First-principles data

We ran rev-vdW-DF2 on HCHO adsorbed on Ru(0001) precovered with 5.9 C2H5 per nm² (1.02 nm² cell) and found that its shortest C-Ru distance (adsorbate C, surface Ru) is 2.12 angstrom, its shortest O-Ru distance (adsorbate O, surface Ru) is 2.15 angstrom, its C–H bond length in the adsorbate is 1.10 angstrom and its C–O bond length in the adsorbate is 1.42 angstrom.

When cyclo-CH₂CH₂CH₂CHCH adsorbed on the Al/Ru-terminated RuAl(110) surface is calculated with rev-vdW-DF2, the shortest C-Ru distance (adsorbate C, surface Ru) is 2.20 angstrom, the shortest H-Ru distance (adsorbate H, surface Ru) is 1.93 angstrom, the longest C-C bond length in the adsorbate is 1.54 angstrom and the C–H bond length in the adsorbate is 1.16 angstrom.